DFT results

Si28B6P4O75 model of BPSG with three B and two P for every 14 Si, reaction Si-O + HF → Si-F + H-O of one molecule with one Si-O bond, at one 1.61 Å bond picked as typical, with the attacked Si bonded to 4 O, and the leaving O to 2 Si at an angle of 150° to the bond, in the product / r2SCAN+rVV10 (remark: the glass is a bond-switching model) / Si–O distance (attacked atom to leaving atom) 2.92 Å / Si–F_mol distance at the attacked Si 1.58 Å / F(molecule)–H(transferred) distance 3.21 Å / distance between the leaving O and the transferred H 0.96 Å
clean W(110) surface, full inhibitor layer of pinacolborane (bound by HBpin → BC6H12O2* + ½ H2), 1.48 nm² cell, 2.7 molecules per nm² / rev-vdW-DF2//r2SCAN+rVV10 (remark: r2SCAN+rVV10 missed its lab check on layers' densities and losses; this form may be reached only by further steps) / mean ΔE_r per molecule -1.60 eV / ΔE_rxn for re-adsorbing the most weakly bound molecule -1.16 eV
InGaZnO4 in the amorphous state, O atom (bonded to 1 In, 1 Ga and 1 Zn at 1.84 to 2.08 Å), defect-free, quenched sample 7 / LAK on r2SCAN geometries (remark: such values missed their lab check; a learned potential made the glass) / ¹⁷O quadrupole coupling constant (C_Q) 3.57 MHz
the gas-phase dissociative electron attachment e⁻ + TiCl(NH2)2 → Ti(NH2)2 + Cl⁻ / B2GP-PLYP-D3(BJ)//ωB97X-D3(BJ) (remark: not checked against measurements) / thermochemical threshold E_th(0 K) 1.55 eV